| Formula | Case | Method | Bader partial charge of the reacting germanium atom at the transition state [e] | Bader partial charge of the reacting oxygen atom at the transition state [e] | Bader partial charge of the reacting antimony atom at the transition state [e] | Bader partial charge of the reacting silicon atom at the transition state [e] |
|---|---|---|---|---|---|---|
| hydroxylated α-cristobalite SiO₂(101) with 4.9 single silanols per nm² | reaction O-Ge(OEt)3* + Sb(SiMe3)3 → O-Ge(OEt)2(Sb(SiMe3)2)* + SiMe3(OEt) (ligand swap with a co-reactant; following O-H* + Ge(OEt)4 → O-Ge(OEt)3* + EtOH; the grafted Ge is bonded to one O of the surface), 1.63 nm² cell | r²SCAN+rVV10 | 1.98 | -1.27 | -0.47 | 2.67 |